Crystal	Space group	Functional	ΔHf [eV atom⁻¹]
Ag2In2Zr2TeSe5	Pm	PET-MAD-S 1.6 (machine-learned potential)	-0.8